Calculated properties

formula  symmetry  case  method  remark  result
half-Heusler ZrNiBi  -  Te as a dilute alloying solute  r2SCAN meta-GGA  it replaces Bi; with a chemical potential of -0.38 eV for the replaced atom  solution energy relative to the elemental solute -0.81 eV
ScZr3N  #221  (100) surface plane, terminated by Zr2N over ScZr and, on the other side, terminated by ScZr over Zr2N  r2SCAN meta-GGA  -  mean specific surface energy 1.58 J/m^2; average isotropic surface stress (positive = tensile) 2.7 N/m
FeOBr  #59  -  r2SCAN+U+rVV10  -  energy above the convex hull 16 meV/atom; calculated density 4.66 g/cm³
PaO2Br  #63  -  r2SCAN+rVV10  -  dNN(Pa–O) 2.08 angstrom; dNN(Pa–Br) 2.98 angstrom
monoclinic HfO2  -  self-trapped hole (STH)  r2SCAN meta-GGA  -  trapping energy E_trap 0.40 eV; trap level above the valence band edge 1.34 eV; lattice deformation energy 0.94 eV; activation energy for hopping 0.07 eV
BaTi2O5  Pnma  C on O's site, site 4c at 0.33 0.25 0.07, in the growth that favours it most  r2SCAN with HSE06 band edges  further charges may be stable  formation energy in the -2 charge state with the Fermi level at the valence band maximum 10.41 eV
palmierite-type Ba3(PO4)2  -  (0001) surface plane, terminated by Ba over 3 O, from the bulk band edges  r2SCAN meta-GGA  -  ionization potential 4.48 eV
Sr2GeO4  #33  nitrogen at the oxygen position (N_O), 4a (0.25, 0.51, 0.36), allowed μi giving the lowest defect ΔHf  r2SCAN with HSE06 band edges  -  formation energy in the +3 charge state with the Fermi level at the valence band maximum -1.68 eV; formation energy in the +2 charge state with the Fermi level at the valence band maximum -0.92 eV; formation energy in the 0 charge state with the Fermi level at the valence band maximum 2.42 eV; formation energy in the -1 charge state with the Fermi level at the valence band maximum 5.03 eV
CuSnSbS4  Imma  (101) surface, ending in half a plane of Sb over Cu  r2SCAN meta-GGA  -  E_surf 0.18 J/m^2
SrCuSb  #194  antimony vacancy (V_Sb)  HSE06 hybrid DFT  further charges may be stable  donor level (+/0) above Ev 0.37 eV; donor ionization energy (+/0) 0.03 eV
Ti5FeSb2  I4/mcm  (101) surface, ending in Ti over Sb  r2SCAN meta-GGA  -  E_surf 1.62 J/m^2
Cs2PSe5  #2  (100) surface plane, terminated by Se over Cs  r2SCAN+rVV10  -  filled surface-state level above Ev 0.14 eV; half the trace of the surface stress tensor (tensile positive) 0.0 N/m
Cu2SiS3  #36  sulfur vacancy (V_S), Wyckoff site 8b, x = 0.16, y = 0.18, z = 0.38, growth conditions minimizing the defect formation energy  r2SCAN with HSE06 band edges  further charges may be stable  formation energy in the 0 charge state with the Fermi level at the valence band maximum 1.69 eV; formation energy in the -1 charge state with the Fermi level at the valence band maximum 3.33 eV; formation energy in the -2 charge state with the Fermi level at the valence band maximum 5.08 eV; formation energy in the -3 charge state with the Fermi level at the valence band maximum 7.90 eV; formation energy in the -4 charge state with the Fermi level at the valence band maximum 10.10 eV
Ag2SnTeSe2  #36  fluorine at the tellurium position (F_Te)  HSE06 hybrid DFT  -  transition level (+/-) above Ev 0.34 eV; transition level (+/-) below Ec 0.40 eV
2H-WSe2  -  boron at the selenium position (B_Se)  r2SCAN+rVV10 with HSE06 band edges  -  unpaired-electron count n_unp at a net charge of 0 1; unpaired-electron count n_unp at a net charge of -1 0.00
Ru4Al3B2  #123  (100) surface plane, terminated by half a plane of Ru2Al over Al  r2SCAN meta-GGA  -  workfunction 4.58 eV
Hf2ZrN4  Cmcm  (130) surface, ending in N over Zr  r2SCAN meta-GGA  -  outward displacement of the outermost N atoms relative to the slab centre 0.04 angstrom
Sn2MoO6  P42/mnm  neutral O vacancy, site 8j at 0.31 0.31 0.33, O-rich  r2SCAN+U  -  ΔM_net 0.0 μ_B
La5Pt2  #15  (100) surface plane, terminated by La over Pt  r2SCAN meta-GGA  -  outward displacement of the outermost La atoms relative to the slab centre -0.16 angstrom
C6H4CsNO3  P21/c  S on O's site, site 4e at 0.3 0.07 0.97  r2SCAN+rVV10 with HSE06 band edges  -  unpaired-electron count n_unp at a net charge of +1 1; unpaired-electron count n_unp at a net charge of 0 0.00
CuGa3As2Se2  #115  -  r2SCAN meta-GGA  -  energy above the convex hull 9 meV/atom; energy of cohesion 3.41 eV atom⁻¹; calculated density 5.40 g/cm³
low quartz (SiO2)  -  complex of nitrogen at the oxygen position and zirconium at the silicon position (N_O–Zr_Si)  HSE06 hybrid DFT  -  double donor level (2+/+) above Ev 1.55 eV; double donor level (2+/+) below Ec 6.24 eV; donor level (+/0) above Ev 1.77 eV; donor ionization energy (+/0) 6.02 eV; acceptor ionization energy (0/-) 3.57 eV; acceptor level (0/-) below Ec 4.21 eV
La(H2PO2)3  #2  (101) surface plane, terminated by H (out of H2O) over PO, H, H, H, HO (out of H2O) and PO  r2SCAN meta-GGA  -  half the trace of the surface stress tensor (tensile positive) 0.2 N/m
CuInSeS  #24  (101) surface plane, terminated by S over In, from the bulk band edges  r2SCAN meta-GGA  -  ionization potential 5.33 eV
La5Si3  #140  (112) surface plane, terminated by half a plane of La over La  r2SCAN meta-GGA  -  half the trace of the surface stress tensor (tensile positive) 1.2 N/m
Fe4O5  #63  (130) surface plane, terminated by half a plane of FeO over FeO, O, Fe, O, FeO and FeO  r2SCAN+U  -  filled surface-state level above Ev 0.22 eV; bulk CBM minus lowest unoccupied surface-state energy 0.15 eV; half the trace of the surface stress tensor (tensile positive) 2.4 N/m
ScZrN2  #123  -  r2SCAN meta-GGA  -  E_f -2.11 eV atom⁻¹
MgIn2S4  #227  -  r2SCAN with HSE06 band edges  -  p-type Fermi-level pinning energy relative to the valence band maximum 1.32 eV; n-type pinning energy below the conduction band minimum 0.26 eV
CdP4  #14  hydrogen interstitial (H_i)  r2SCAN with HSE06 band edges  -  transition level (+/-) above Ev 0.54 eV; transition level (+/-) below Ec 0.49 eV
GaN  -  titanium–vacancy pair moving on the gallium sublattice, 2- charge state  r2SCAN meta-GGA  -  energy barrier for migration within the (0 0 1) plane 2.31 eV; max. ETS over solute jumps 1.29 eV; upper-bound estimate of the three-dimensional migration energy barrier 2.51 eV
BaSrO2  #166  lithium at the strontium position (Li_Sr)  r2SCAN with HSE06 band edges  -  zero-phonon line for electron capture in charge state 0 3.19 eV
Na2UO2(BO3)  Cmcm  (100) surface, ending in NaO over UO3B, from the bulk band edges  r2SCAN+U  -  EA 2.32 eV